HSE06 on r2SCAN geometries run on InGaZnO4 (amorphous, low density, 4.75 g/cm³), O atom (bonded to 1 In, 1 Ga and 1 Zn; 2.86 Å from the defect) at interstitial H (charge -1; as H on metal; nearest metals Ga at 1.6 Å, In at 2.2 Å, Zn at 3.5 Å, Zn at 3.8 Å and In at 4.0 Å) (remark: such values missed their lab check; a learned potential made the glass; usually not the lowest form at this charge) finished: C_Q(¹⁷O) = 5.21 MHz